Crystal, Case, Theory, Remark, Common logarithm of the desorption rate coefficient k_des in s⁻¹ at 200 °C, Common logarithm of the desorption rate coefficient k_des in s⁻¹ at 300 °C, Common logarithm of the desorption rate coefficient k_des in s⁻¹ at 400 °C
atomic Cl adsorbate on the Ni2Al3(10-11) surface with Al termination, -, detailed balance with unit sticking on optB88-vdW//rev-vdW-DF2, the same calculation in rev-vdW-DF2 missed its lab check on binding energies, -31.8, -23.8, -18.2
Pt(CH3)3Cp adsorbed on Pt(111), -, detailed balance with unit sticking on rev-vdW-DF2, this method missed its lab check on binding energies, 4.8, 7.1, 8.7
CH3CHNCH3 adsorbed on the (010) surface of NiSi with mixed Ni/Si termination (lattice parameters b < a < c), -, detailed balance with unit sticking on optB88-vdW//rev-vdW-DF2, the same calculation in rev-vdW-DF2 missed its lab check on binding energies, -4.3, -0.4, 2.4
single-atom F adsorbate on the Ir(100) facet, -, detailed balance with unit sticking on RPBE//rev-vdW-DF2, the same calculation in rev-vdW-DF2 missed its lab check on binding energies, -20.7, -14.6, -10.3
CpAl(N(CH3)2)2 on Al/Ru-terminated RuAl(110), -, detailed balance with unit sticking on optB88-vdW//rev-vdW-DF2, "the same calculation in rev-vdW-DF2 missed its lab check on binding energies; an adsorbate's ring lies on the surface, and has nearly left its metal", -19.4, -12.1, -7.0
H2O on Al-terminated D0₂₃-ZrAl3(110), -, detailed balance with unit sticking on optB88-vdW//rev-vdW-DF2, the same calculation in rev-vdW-DF2 missed its lab check on binding energies, 9.6, 10.5, 11.1
Al(iPr-amd)(C2H5)2 adsorbed on Al/Cu-terminated η2-CuAl(001) (axes b < c < a), "iPr-amd: N,N'-diisopropylacetamidinate", detailed balance with unit sticking on optB88-vdW//rev-vdW-DF2, "the same calculation in rev-vdW-DF2 missed its lab check on binding energies; some starts fell apart, so it may be short-lived", 6.9, 9.6, 11.5
Al(acac)I2 adsorbate on Al-terminated NiAl(100), acac: acetylacetonate, detailed balance with unit sticking on r2SCAN+rVV10//rev-vdW-DF2, the same calculation in rev-vdW-DF2 missed its lab check on binding energies, -23.4, -15.9, -10.7
Al(C2H5)2I adsorbed on Al/Cu-terminated θ-CuAl2(101), -, detailed balance with unit sticking on optB88-vdW//rev-vdW-DF2, the same calculation in rev-vdW-DF2 missed its lab check on binding energies; a bond is so stretched that an adsorbate may be little more than its pieces, -1.0, 2.0, 4.1
adsorption system BH2OC(CF3)(CHC(CF3)(O)) on rhodium (100), -, detailed balance with unit sticking on optB88-vdW//rev-vdW-DF2, "the same calculation in rev-vdW-DF2 missed its lab check on binding energies; a lower, chelated state may have been missed; some starts fell apart, so it may be short-lived", -9.3, -4.5, -1.1